1. gas-phase proton-transfer reaction MoOCl₄ + H₂O₂ → MoO(OOH)Cl₃ + HCl: transition-state theory with Eckart tunneling on r2SCAN-D4//ωB97X-D3(BJ) (remark: the same calculation in ωB97M-V missed its lab check on rates) log10 of the high-pressure-limit rate constant (cm³ molecule⁻¹ s⁻¹) at 100 °C -15.3, log10 of the high-pressure-limit rate constant (cm³ molecule⁻¹ s⁻¹) at 200 °C -15.0, log10 of the high-pressure-limit rate constant (cm³ molecule⁻¹ s⁻¹) at 300 °C -14.8, log10 of the high-pressure-limit rate constant (cm³ molecule⁻¹ s⁻¹) at 400 °C -14.7
2. metathesis reaction TiBr₄(g) + SiH₃N(CH₃)₂(g) → Ti(N(CH₃)₂)Br₃(g) + SiH₃Br(g): transition-state theory with Eckart tunneling on PBE0-D3(BJ)//ωB97X-D3(BJ) (remark: not checked against measurements) log10 of the high-pressure-limit rate constant (cm³ molecule⁻¹ s⁻¹) at 100 °C -21.2, log10 of the high-pressure-limit rate constant (cm³ molecule⁻¹ s⁻¹) at 200 °C -20.0, log10 of the high-pressure-limit rate constant (cm³ molecule⁻¹ s⁻¹) at 300 °C -19.2, log10 of the high-pressure-limit rate constant (cm³ molecule⁻¹ s⁻¹) at 400 °C -18.5
3. the gas-phase protolysis Co(tmeda)Cl2 + HI → Co(tmeda)ClI + HCl, tmeda: tetramethylethylenediamine: transition-state theory with Eckart tunneling on ωB97M-V//ωB97X-D3(BJ) (remark: this method missed its lab check on rates) log10 of the high-pressure-limit rate constant (cm³ molecule⁻¹ s⁻¹) at 100 °C -15.2, log10 of the high-pressure-limit rate constant (cm³ molecule⁻¹ s⁻¹) at 200 °C -14.9, log10 of the high-pressure-limit rate constant (cm³ molecule⁻¹ s⁻¹) at 300 °C -14.7, log10 of the high-pressure-limit rate constant (cm³ molecule⁻¹ s⁻¹) at 400 °C -14.5
4. the gas-phase silylation YCl3 + SiH4 → Y(SiH3)Cl2 + HCl: transition-state theory with Eckart tunneling on PBE0-D3(BJ)//ωB97X-D3(BJ) (remark: not checked against measurements; in ωB97M-V at 300 °C it's limited by the products' separation, so only an upper bound) log10 of the high-pressure-limit rate constant (cm³ molecule⁻¹ s⁻¹) at 100 °C -38.5, log10 of the high-pressure-limit rate constant (cm³ molecule⁻¹ s⁻¹) at 200 °C -32.0, log10 of the high-pressure-limit rate constant (cm³ molecule⁻¹ s⁻¹) at 300 °C -27.7, log10 of the high-pressure-limit rate constant (cm³ molecule⁻¹ s⁻¹) at 400 °C -24.7
5. the gas-phase insertion SiHCl3 + SiF2 → SiHCl2SiClF2: transition-state theory with Eckart tunneling on r2SCAN-D4//ωB97X-D3(BJ) (remark: the same calculation in ωB97M-V missed its lab check on rates; may be far slower at low pressure) log10 of the high-pressure-limit rate constant (cm³ molecule⁻¹ s⁻¹) at 100 °C -20.8, log10 of the high-pressure-limit rate constant (cm³ molecule⁻¹ s⁻¹) at 200 °C -19.5, log10 of the high-pressure-limit rate constant (cm³ molecule⁻¹ s⁻¹) at 300 °C -18.6, log10 of the high-pressure-limit rate constant (cm³ molecule⁻¹ s⁻¹) at 400 °C -18.0
6. the gas-phase reaction Ru(C2H5)Cp(CO)2 + cyclo[CH2SiH2CH2SiH2] → Ru(CH2SiH2CH2SiH2CH2CH3)Cp(CO)2, second reactant: a molecular model of a carbosilane ring of two Si; surface modeled: a low-k organosilicate: transition-state theory with Eckart tunneling on ωB97M-V//ωB97X-D3(BJ) (remark: not checked against measurements; part of the path wasn't followed, so the barrier may be higher) log10 of the high-pressure-limit rate constant (cm³ molecule⁻¹ s⁻¹) at 100 °C -47.4, log10 of the high-pressure-limit rate constant (cm³ molecule⁻¹ s⁻¹) at 200 °C -40.7, log10 of the high-pressure-limit rate constant (cm³ molecule⁻¹ s⁻¹) at 300 °C -36.3, log10 of the high-pressure-limit rate constant (cm³ molecule⁻¹ s⁻¹) at 400 °C -33.2
7. metathesis reaction ScBr₃ + SiH₂Cl₂ → ScBr₂Cl + SiH₂BrCl in the gas phase: transition-state theory with Eckart tunneling on PBE0-D3(BJ)//ωB97X-D3(BJ) (remark: not checked against measurements) log10 of the high-pressure-limit rate constant (cm³ molecule⁻¹ s⁻¹) at 100 °C -15.8, log10 of the high-pressure-limit rate constant (cm³ molecule⁻¹ s⁻¹) at 200 °C -15.5, log10 of the high-pressure-limit rate constant (cm³ molecule⁻¹ s⁻¹) at 300 °C -15.4, log10 of the high-pressure-limit rate constant (cm³ molecule⁻¹ s⁻¹) at 400 °C -15.2
8. gas-phase reaction Si(OCH3)3(CH2CH2CH3) + cyclo[NHSiH2NHSiH2] → Si(OCH3)2(CH2CH2CH3)(cyclo[NSiH2NHSiH2]) + CH3OH, second reactant: a molecular model of a silazane ring of two Si; surface modeled: silicon nitride: transition-state theory with Eckart tunneling on PW6B95-D3(BJ)//ωB97X-D3(BJ) (remark: not checked against measurements; a structure keeps a stray imaginary mode) log10 of the high-pressure-limit rate constant (cm³ molecule⁻¹ s⁻¹) at 100 °C -32.6, log10 of the high-pressure-limit rate constant (cm³ molecule⁻¹ s⁻¹) at 200 °C -29.2, log10 of the high-pressure-limit rate constant (cm³ molecule⁻¹ s⁻¹) at 300 °C -27.0, log10 of the high-pressure-limit rate constant (cm³ molecule⁻¹ s⁻¹) at 400 °C -25.3
9. the gas-phase oxidative addition RhCl(CO)2 + CH3CH2I → Rh(C2H5)ClI(CO)2: transition-state theory with Eckart tunneling on r2SCAN-D4//ωB97X-D3(BJ) (remark: the same calculation in ωB97M-V missed its lab check on rates; may be far slower at low pressure; backside and radical paths weren't searched) log10 of the high-pressure-limit rate constant (cm³ molecule⁻¹ s⁻¹) at 100 °C -14.3, log10 of the high-pressure-limit rate constant (cm³ molecule⁻¹ s⁻¹) at 200 °C -14.5, log10 of the high-pressure-limit rate constant (cm³ molecule⁻¹ s⁻¹) at 300 °C -14.6, log10 of the high-pressure-limit rate constant (cm³ molecule⁻¹ s⁻¹) at 400 °C -14.7
10. abstraction reaction SiH₃I + H → SiH₃ + HI in the gas phase: transition-state theory with Eckart tunneling on CCSD(T)//ωB97X-D3(BJ) (remark: this method's rates of abstraction were about tenfold off measurements; its basis overbinds saddles with such heavy atoms, so the barrier is probably too low) log10 of the high-pressure-limit rate constant (cm³ molecule⁻¹ s⁻¹) at 100 °C -13.1, log10 of the high-pressure-limit rate constant (cm³ molecule⁻¹ s⁻¹) at 200 °C -12.3, log10 of the high-pressure-limit rate constant (cm³ molecule⁻¹ s⁻¹) at 300 °C -11.8, log10 of the high-pressure-limit rate constant (cm³ molecule⁻¹ s⁻¹) at 400 °C -11.5
11. gas-phase reaction MoOF4 + Si(NH2)(OSiH3)3 → Mo(OSi(OSiH3)3)(NH2)F4, second reactant: a molecular model of an amino group on oxide; surface modeled: silicon oxynitride: transition-state theory with Eckart tunneling on PW6B95-D3(BJ)//ωB97X-D3(BJ) (remark: not checked against measurements) log10 of the high-pressure-limit rate constant (cm³ molecule⁻¹ s⁻¹) at 100 °C -28.4, log10 of the high-pressure-limit rate constant (cm³ molecule⁻¹ s⁻¹) at 200 °C -25.9, log10 of the high-pressure-limit rate constant (cm³ molecule⁻¹ s⁻¹) at 300 °C -24.3, log10 of the high-pressure-limit rate constant (cm³ molecule⁻¹ s⁻¹) at 400 °C -23.1
12. the gas-phase insertion AlF3 + SiH2 → Al(SiH2F)F2: transition-state theory with Eckart tunneling on PBE0-D3(BJ)//ωB97X-D3(BJ) (remark: the same calculation in ωB97M-V missed its lab check on rates; in ωB97M-V at 300 °C it's limited by collisions, so only an upper bound; overstated, as the saddle lies below the reactants; may be far slower at low pressure) log10 of the high-pressure-limit rate constant (cm³ molecule⁻¹ s⁻¹) at 100 °C -9.3, log10 of the high-pressure-limit rate constant (cm³ molecule⁻¹ s⁻¹) at 200 °C -9.3, log10 of the high-pressure-limit rate constant (cm³ molecule⁻¹ s⁻¹) at 300 °C -9.2, log10 of the high-pressure-limit rate constant (cm³ molecule⁻¹ s⁻¹) at 400 °C -9.2